Simulation summary

Co (cobalt) [No. 194], cleavage along the (10-11) plane, cut between atomic planes 1.56 Å apart by RPBE on rescaled PBEsol geometries (remark: not checked against measurements) → relaxed work of separation (both faces together, in the 1×1 cell) 4.34 J/m², rigid work of separation (both faces together, unrelaxed) 4.38 J/m², peak traction (in rigid separation, estimated at PBEsol's peak opening) 30.1 GPa
Cu (copper) [No. 225], cleavage along a (100) plane doped with Ag at Cu sites, 3.92 Ag per nm² or 1 per 4 primitive cells of the plane, neutral cell, cut between atomic planes 1.79 Å apart by r2SCAN (remark: not checked against measurements) → relaxed work of separation (both faces together) 3.05 J/m²